Computed values

Crystal; Space group; System; Method; DOS within ~0.4 eV of E_F [states/eV per atom]
ZrCu2Ga; Fm-3m; Si substituting for Ga, 1 in 8; LDA; 0.313
Zr4HfC5; #12; neutral missing C atom (site 3 of 3), cell size N_atoms = 30; BEEF-vdW; 0.165